First-principles data

Ag2FeO3 (C2/m) / r2SCAN+U / enthalpy of formation -0.81 eV atom⁻¹